Ga2In3N5 in C2/m, no. 12 by PET-OMAD-S (machine-learned potential) => lowest zone-center optical phonon frequency (negative if imaginary) -139.8 cm^-1